According to DFT (PBEsol), an Ag4Cu(001) slab in C2/c (9.2 Å thick film) has a work function of 4.67 eV.
At the r2SCAN+D3(BJ) level, a neutral vacant W site (next to 1 S and 5 Se) in Ta2W2S3Se5 in Pm (24-atom supercell) shows a mean outward shift of the defect site's first shell of neighbours of 0.040 Å and a largest shift of a host atom of 0.465 Å.
According to DFT-LDA, Zn replacing Ru in CsCl-type RuSi (substituted fraction x = 1/16) (remark: doubtful: it includes the strain energy of another functional's geometry) has a substitution energy of 3.17 eV.
According to DFT (PBEsol), a Sc2Te3(0001) slab in R-3c (13.2 Å thick film) has an electron affinity of 5.09 eV.
According to DFT-LDA, Al2SnI6 in R3 (remark: doubtful: it includes the strain energy of another functional's geometry) has a formation energy of -0.84 eV per atom.
According to DFT (r2SCAN), Pb substituting for Ta (site 2 of 2) in Ta5Nb3C8 in P4/mmm (1 in 10) has a substitution energy of 7.86 eV.
According to PBEsol+DMFT, a Co4Zn(110) slab in I4/m (11.8 Å thick film) has a largest lasting moment of a d shell in the paramagnet of 1.585 μB, a largest instantaneous moment of a d shell of 1.837 μB and a mass enhancement of the quasiparticles of 3.688.
At the DFT (r2SCAN) level, a V6Ga2C(101) slab in I4/mmm (8.8 Å thick film) shows a work function of 4.30 eV.
According to DFT (PBEsol), the (101) surface of FeCo4 in I4/m (7.6 Å film) has a magnetic moment of 1.95 μB per atom.
According to rev-vdW-DF2, In replacing Al in HfTi2Al4 in I4/mmm (substituted fraction x = 1/16) has a substitution energy of 0.71 eV.
According to r2SCAN+rVV10, Hf2Au2In in P42/mnm has a formation energy of -0.53 eV per atom.
According to DFT (PBEsol), pyrochlore In2Si2O7 has a theoretical band gap of 1.93 eV.
At the DFT (r2SCAN) level, Cd replacing Cu in Mg3Y3PdCuGa in P-6 (25% Cd-doped) shows a density of states within about 0.4 eV of the Fermi level of 0.654 states/eV per atom.
According to WC, Li4BaAs2 in R-3m has an electron effective mass of 0.39 electron masses.
Experiment gives Co2MnGa (Fm-3m) an ordered moment of 3 μB (L21, for Mn). At the DFT-LDA level, Heusler Co2MnGa shows a density of states within about 0.4 eV of the Fermi level of 0.755 states/eV per atom, a spin polarisation near the Fermi level of 62.61 % and a largest spin moment on one atom of 2.524 μB.
At the DD-RSH-CAM level, ordered Ge0.75Si0.25 in Pmma shows a theoretical widest gap near the Fermi level of 0.784 eV and a theoretical gap between filled and empty levels of 0.784 eV.
At the hybrid DFT (HSE06) level, a PdAu2Sn2Sb2(110) slab in C2/m (11.9 Å thick film) (remark: doubtful: it includes the strain energy of another functional's geometry) shows a surface energy of 0.63 J/m².
According to DFT (r2SCAN), neutral antisite Fe on the Ga sublattice in FeCo2Ga4 in I4/mmm (28-atom supercell) (remark: doubtful) has a spin polarisation near the Fermi level of 13.19 %.
At the DFT (r2SCAN) level, neutral antisite Al on the Ti sublattice in ordered Hf0.5Ti0.5Al in P4/mmm (32-atom supercell) shows a density of states within about 0.4 eV of the Fermi level of 0.676 states/eV per atom.
According to DFT (PBEsol), an YSeF(10-10) slab in P63/mmc (3.5 Å thick film) has an electron affinity of 3.55 eV.
According to HISS, a slab model of the (10-10) surface of Pd4Cu3Ga2 (thickness t ≈ 7 Å (ordered-cell indices), Mn substitution at the outermost Cu sites) has a magnetic moment of 0.54 μB per atom.
At the DFT (PBEsol) level, a neutral Cs vacancy (next to 2 H) in Cs4TeHI in I4mm (35-atom cell, from the pure elements) shows a formation energy of 2.31 eV.
At the DFT (r2SCAN) level, a SrNi4In2(101) slab in I4/mcm (5.5 Å thick film) shows a density of states within about 0.2 eV of the Fermi level of 0.811 states/eV per atom.
At the DFT (r2SCAN) level, Ac4O4BrCl3 in I4mm shows a theoretical band gap of 4.86 eV.